Nb2CN (Cmc21, No. 36), Va_N×, simulation box of 32 atoms by optPBE-vdW → density of states within about 0.4 eV of the Fermi energy 0.516 states/eV per atom
eta-Nb3Cr3C, Sc_Nb, 1/12 substitution by r2SCAN → density of states within about 0.4 eV of the Fermi energy 0.720 states/eV per atom
Ta2Si (I4/mcm), Mg substituting for Ta, 1 in 16 by r2SCAN → density of states within about 0.4 eV of the Fermi energy 0.520 states/eV per atom
Mg3Y3RhCuZn (P3) by r2SCAN → density of states within about 0.4 eV of the Fermi energy 0.742 states/eV per atom
CaYPt2 (P4/mmm), neutral Pt vacancy, 32-atom cell by PBEsol → density of states within about 0.4 eV of the Fermi energy 0.438 states/eV per atom
Ge5Si5C2 (P1, No. 1), Ga_Si (site 5 of 5), 1/10 substitution by LDA → density of states within about 0.4 eV of the Fermi energy 0.131 states/eV per atom
Ag6Ni2RhAu3 (Cmmm, No. 65) by HSE06 → density of states within about 0.4 eV of the Fermi energy 0.400 states/eV per atom, energy of mixing ΔE_mix (reference states: Ag2NiAu and Ag2RhAu, both in space group P4/mmm) 16.37 meV/atom
Mg3Pt12Bi (P4/mmm, No. 123), Ni_Pt (site 3 of 5), 1/24 substitution by r2SCAN → density of states within about 0.4 eV of the Fermi energy 0.621 states/eV per atom, degree of spin polarisation around EF -6.33 %, highest spin magnetic moment among all atomic sites 0.977 Bohr magnetons
Ru2B3 (P63/mmc, No. 194) by LDA → density of states within about 0.4 eV of the Fermi energy 0.203 states/eV per atom
TiAu4 (C2/m, No. 12) by vdW-DF3-opt1 → density of states within about 0.4 eV of the Fermi energy 0.740 states/eV per atom
Ta7NbN4 (P3m1, No. 156) by vdW-DF3-opt1 → density of states within about 0.4 eV of the Fermi energy 0.427 states/eV per atom
Co6BGe2 (P-62m, No. 189) by PBEsol → density of states within about 0.4 eV of the Fermi energy 1.165 states/eV per atom, degree of spin polarisation around EF -49.82 %, highest spin magnetic moment among all atomic sites 0.995 Bohr magnetons, magnetocrystalline anisotropy K per atom (K > 0 for an easy axis) 0.041 meV/atom, magnetocrystalline anisotropy energy density (positive for an easy axis) 0.641 MJ/m³, orbital moment of the most magnetic element 0.040 Bohr magnetons